Computed values

Q: What does HSE06 give for substitutional zirconium on the aluminum site adjacent to an aluminum monovacancy in aluminum nitride (charge -1, spin 1/2, about C1 symmetry, nucleus: N with 4 Al at 1.89 to 1.90 Å, 2.89 Å from the atom with the most spin, the lower in isotropic coupling's size of 2 such)?
A: The smallest-magnitude principal value of the ¹⁴N hyperfine tensor is 2.17 MHz, the principal component of A(¹⁴N) with the second-largest magnitude is 2.17 MHz, the A(¹⁴N) principal value (largest in magnitude) is 8.09 MHz and the part of the ¹⁴N hyperfine constant a_iso due to core-electron spin polarization is -1.78 MHz.

Q: What does HSE06 give for interstitial iridium in β-silicon nitride (charge 0, spin 1/2, about C1 symmetry, nucleus: N with 3 Si at 1.75 Å, 2.76 Å from the atom with the most spin)?
A: The smallest-magnitude principal value of the ¹⁴N hyperfine tensor is 5.23 MHz, the principal component of A(¹⁴N) with the second-largest magnitude is 5.27 MHz, the A(¹⁴N) principal value (largest in magnitude) is 10.6 MHz and the part of the ¹⁴N hyperfine constant a_iso due to core-electron spin polarization is -1.47 MHz.

Q: What does HSE06 give for vanadium (V, which isn't a vacancy) on B's site in BN (F-43m) (charge +1, spin 1/2, about D2d symmetry, nucleus: N with 3 B at 1.55 to 1.57 Å and 1 V at 1.79 Å, 1.79 Å from the atom with the most spin, mean of 4 alike)?
A: The smallest-magnitude principal value of the ¹⁴N hyperfine tensor is -2.20 MHz, the principal component of A(¹⁴N) with the second-largest magnitude is -4.90 MHz, the A(¹⁴N) principal value (largest in magnitude) is -5.73 MHz and the part of the ¹⁴N hyperfine constant a_iso due to core-electron spin polarization is 1.04 MHz.

Q: What does HSE06 give for N on P's site next to P on In's site in zinc-blende InP (F-43m) (charge +1, spin 1/2, about C3v symmetry, nucleus: N with 3 In at 2.21 Å, part of the defect and with the most spin) (remark: this charge is never the stable one)?
A: The smallest-magnitude principal value of the ¹⁴N hyperfine tensor is -1.53 MHz, the principal component of A(¹⁴N) with the second-largest magnitude is -1.53 MHz, the A(¹⁴N) principal value (largest in magnitude) is 112 MHz and the part of the ¹⁴N hyperfine constant a_iso due to core-electron spin polarization is -41.6 MHz.